Formula & System & Functional & Remark & Change in harmonic vibrational wavenumber on ¹⁵N labelling of a neighbouring ¹⁴N atom [cm^-1] \\
\hline
wurtzite GaN & P_N-F_N, charge +2, Cs symmetry, local vibrational mode: the highest of 4, in a phonon gap & r²SCAN & its lab check passed, but had no case like this & -4.5 \\